With DFT (r2SCAN), we obtain for CrHf<sub>2</sub>N<sub>4</sub> (Fd-3m) a bulk modulus of 225 GPa.
Calculations on Ni<sub>6</sub>Ge<sub>2</sub>Si (P-62m) with DFT (r2SCAN) yield a magnetic moment of 0.00 Bohr magnetons per atom.
Calculations on RbHfON (R3m) with r²SCAN+rVV10 yield a magnetic moment of 0.00 Bohr magnetons per atom.
With DFT (r2SCAN), we obtain for Zr<sub>2</sub>SnO<sub>6</sub> (P4<sub>2</sub>/mnm) a cell volume per atom of 12.6 Å^3/atom.
Calculations on Pb2MgTeO6 (R3) with DFT (r2SCAN) yield a D<sub>calc</sub> of 8.57 g/cm³, an energy relative to competing phases of 2 meV per atom and an E<sub>coh</sub> of 4.28 eV/atom.
Calculations on Ni2SnBr6 (P-31c) with r²SCAN+rVV10 yield a calculated VBM–CBM gap of 1.34 eV.
With DFT (r2SCAN), we obtain for Au<sub>2</sub>AlGe<sub>3</sub>As (Pmma) a shear modulus of elasticity of 33 GPa and a Young modulus of 88 GPa.
Calculations on Cu2HgSnTe2Se2 (C2) with r²SCAN+rVV10 yield a D<sub>calc</sub> of 6.63 g/cm³, an energy relative to competing phases of 23 meV per atom, an E<sub>coh</sub> of 3.09 eV/atom and a D(E<sub>F</sub>) of 0.01 per eV per atom.
Calculations on a (001)-oriented surface of Ca<sub>2</sub>BeSb<sub>2</sub> (I-42d) with r²SCAN+rVV10 yield a surface formation energy of 0.82 J m⁻².
Calculations on CaIr2Si2 (Pnma) with DFT (r2SCAN) yield a magnetic moment of 0.00 Bohr magnetons per atom.
Calculations on Ca<sub>10</sub>As<sub>2</sub>S<sub>7</sub> (P2<sub>1</sub>/c) with DFT (r2SCAN) yield a cell volume per atom of 24.6 Å^3/atom.
Calculations on a (21-30)-oriented surface of Mg<sub>3</sub>Pt<sub>3</sub>Au<sub>2</sub>Be (P-62m) with DFT (r2SCAN) yield a surface formation energy of 1.35 J m⁻².
Calculations on B<sub>2</sub>AsP (Cmmm) with DFT (r2SCAN) yield a bulk modulus of 142 GPa.
With DFT (r2SCAN), we obtain for Hf<sub>4</sub>Ta<sub>8</sub>CuC<sub>10</sub> (P2/m) a cell volume per atom of 12.4 Å^3/atom.
Calculations on Mn<sub>4</sub>FeSb<sub>4</sub> (C2/m) with DFT (r2SCAN) yield a calculated VBM–CBM gap of 0.00 eV.
With r²SCAN+rVV10, we obtain for K<sub>3</sub>TaTe<sub>4</sub> (Pnma) an equilibrium crystal shape (ECS) elongation of 1.07, a flatness of the equilibrium crystal shape of 1.02, an area fraction of the dominant facet family in the Wulff shape of 30 %, a Wulff-averaged surface energy of 0.25 J m⁻², an energy of formation of a 5 nm nanocrystal of -0.867 eV/atom and a sphericity Ψ of the equilibrium particle shape of 0.95.
Calculations on TiNb<sub>2</sub>Co<sub>2</sub>NiSi<sub>3</sub> (P3m1) with DFT (r2SCAN) yield a calculated VBM–CBM gap of 1.29 eV.
With the study of a defect (r²SCAN, along one configuration coordinate), we obtain for a N<sub>O</sub> center in Ag<sub>2</sub>ZrSiO<sub>5</sub> (Pnma) a FWHM of the defect emission band at 300 K of 0.49 eV and a Huang–Rhys parameter S of the defect center of 11.9.
Calculations on a (0001)-oriented surface of RbY<sub>2</sub>Te<sub>3</sub> (P6<sub>3</sub>/mmc) with r²SCAN+rVV10 yield a surface formation energy of 0.48 J m⁻².
With DFT (r2SCAN), we obtain for a (105)-oriented surface of PaCo<sub>2</sub>Si<sub>2</sub> (I4/mmm) a surface formation energy of 2.03 J m⁻².
Calculations on 2H-molybdenum diselenide (P6<sub>3</sub>/mmc) with DFT (r2SCAN) yield a magnetic moment of 0.00 Bohr magnetons per atom.
Calculations on La<sub>2</sub>NSe (P4/nmm) with DFT (r2SCAN) yield a cell volume per atom of 24.5 Å^3/atom.
Calculations on YBiSeS<sub>2</sub> (R3m) with hybrid DFT (HSE06) yield a calculated VBM–CBM gap of 1.65 eV.
With r²SCAN+rVV10, we obtain for ordered In<sub>0.5</sub>Ga<sub>0.5</sub>S (Cmc2<sub>1</sub>) a cell volume per atom of 23.9 Å^3/atom.